DFT results

gallium monosulfide (GaS), two-dimensional crystal by HSE03 -> ionization potential 6.7 eV
tetragonal perovskite lead titanium oxide by MS2 (remark: doubtful: it includes the strain energy of another functional's geometry) -> formation energy -2.3 eV/atom [observed: formation enthalpy -286.5 kcal/mol (distorted CaTiO3 type, 298 K)]
Cd2MnSeTe2 (Imm2), -2% (001) biaxial strain by LDA -> magnetic moment 0.8 μB/atom
MoSSe (P3m1) by HSE06@PBE -> calculated smallest direct gap 1.643 eV